First-principles data

rev-vdW-DF2//r2SCAN+rVV10 predicts that the reaction O-[C3H9Si]* + HfCp(OMe)3 → O-Hf(C5H5)(OMe)2* + [C3H9Si]OMe (HfCp(OMe)3 = (cyclopentadienyl)trimethoxohafnium) at a full inhibitor layer of (dimethylamino)trimethylsilane (bound by SiMe3(NMe2) + H* → SiC3H9* + C2H7N; 2.5 per nm²) on a-HfO2 (6.7 OH/nm²) (1.19 nm² surface unit cell) (remark: not checked against measurements; from a constrained structure, not a true saddle; one patch of a glass that a learned potential made) has a transition-state energy (relative to the separated reactants) of 0.56 eV and an activation barrier (from the adsorbed state) of 1.29 eV.
transition-state theory on rev-vdW-DF2//r2SCAN+rVV10 gives the reaction [C6H5S]* + HfCp(NMe2)3 → NMe2* + [C6H5S]Hf(C5H5)(NMe2)2* (HfCp(NMe2)3 = (cyclopentadienyl)tris(dimethylamido)hafnium) at a full inhibitor layer of benzenethiol (bound by PhSH → C6H5S* + ½ H2; 1.9 per nm²) on clean Ru(0001) (surface cell area 1.57 nm², p = 10 Pa) (remark: not checked against measurements; an unconfirmed saddle; with estimated vibrations) a log10 of the rate constant of the reaction from the adsorbed state in s⁻¹ (250 °C) of -11.7.